Calculated properties

According to HISS, a (100)-oriented MgNb$_2$S$_4$ surface [Pnnm, #58] (8.6 Å thick layer) has a theoretical band gap of 0.00 eV.
At the DFT-HSE06 level, In$_3$GaSe$_4$Te$_4$ [P1, #1] shows a volume of 30.8 Å³ per atom.